Computed values

Crystal; Symmetry; System; Method; Remark; Result
CuCoGaF6; P-31c; at 300 kelvin; r2SCAN+U; -; "lattice component of thermal conductivity (κ_l) 1.5 W/(m·K); monoisotopic lattice thermal conductivity 1.5 W/(m·K); κ_L at 100 nm grain size 1.4 W/(m·K); lattice thermal diffusivity α_L 0.50 mm²/s; C_V per unit volume 2.97 MJ/(m³ K); heat-capacity-weighted anharmonic linewidth-to-frequency ratio in percent 7.0"
Sm3BeCrS7; P6_3; at 300 kelvin; r²SCAN; -; "κ_lat (a axis) 1.8 W/(m·K); phonon thermal conductivity along b 1.8 W/(m·K); lattice thermal conductivity along the c axis 3.9 W/(m·K)"
NiCoFeO4; Imma; at 300 kelvin; r2SCAN+U; -; "κ_lat (a axis) 42 W/(m·K); phonon thermal conductivity along b 38 W/(m·K); lattice thermal conductivity along the c axis 38 W/(m·K)"
BaSrMnS3; Pnma; at 300 kelvin; r2SCAN+rVV10; -; "lattice component of thermal conductivity (κ_l) 2.5 W/(m·K); monoisotopic lattice thermal conductivity 2.5 W/(m·K); κ_L at 100 nm grain size 1.8 W/(m·K); lattice thermal diffusivity α_L 1.6 mm²/s; C_V per unit volume 1.53 MJ/(m³ K); heat-capacity-weighted anharmonic linewidth-to-frequency ratio in percent 1.6"
gamma-Nb4N3; I4/mmm; at 600 kelvin; r²SCAN; "metallic, and in good metals electrons carry most of the heat; by r2SCAN, their part is 20 W/(m K) at 300 K; the lattice part leaves out scattering by electrons, so may be too high"; "κ_lat (a axis) 13 W/(m·K); phonon thermal conductivity along b 13 W/(m·K); lattice thermal conductivity along the c axis 10 W/(m·K)"
NiTiTeO6; P-31c; at 300 K; r2SCAN+U; -; "κ_lat (a axis) 8.2 W/(m·K); phonon thermal conductivity along b 8.2 W/(m·K); lattice thermal conductivity along the c axis 6.7 W/(m·K)"
KCu(CO3)F; Pmc2_1; at 300 kelvin; r²SCAN; -; "κ_lat (a axis) 2.4 W/(m·K); phonon thermal conductivity along b 1.1 W/(m·K); lattice thermal conductivity along the c axis 1.7 W/(m·K)"
Sr2ZnO3; Pnma; at 300 kelvin; r²SCAN; -; "κ_lat (a axis) 3.9 W/(m·K); phonon thermal conductivity along b 5.4 W/(m·K); lattice thermal conductivity along the c axis 3.1 W/(m·K)"
LiBa2GaS4; P21/m; at 300 K; r2SCAN+rVV10; -; "lattice component of thermal conductivity (κ_l) 0.98 W/(m·K); monoisotopic lattice thermal conductivity 0.99 W/(m·K); κ_L at 100 nm grain size 0.83 W/(m·K); lattice thermal diffusivity α_L 0.63 mm²/s; C_V per unit volume 1.54 MJ/(m³ K); heat-capacity-weighted anharmonic linewidth-to-frequency ratio in percent 5.1"
Ca5VN5; Pbcm; at 600 kelvin; r²SCAN; -; "κ_lat (a axis) 2.4 W/(m·K); phonon thermal conductivity along b 2.4 W/(m·K); lattice thermal conductivity along the c axis 2.7 W/(m·K)"
Ba4Se3S; R-3m; at 600 K; r2SCAN+rVV10; -; "lattice component of thermal conductivity (κ_l) 2.6 W/(m·K); monoisotopic lattice thermal conductivity 2.6 W/(m·K); κ_L at 100 nm grain size 2.0 W/(m·K); lattice thermal diffusivity α_L 2.3 mm²/s; C_V per unit volume 1.17 MJ/(m³ K); heat-capacity-weighted anharmonic linewidth-to-frequency ratio in percent 3.4"
SrSnS3; Cmcm; at 600 kelvin; r²SCAN; -; "lattice component of thermal conductivity (κ_l) 1.9 W/(m·K); monoisotopic lattice thermal conductivity 1.9 W/(m·K); κ_L at 100 nm grain size 1.5 W/(m·K); lattice thermal diffusivity α_L 1.1 mm²/s; C_V per unit volume 1.76 MJ/(m³ K); heat-capacity-weighted anharmonic linewidth-to-frequency ratio in percent 6.0"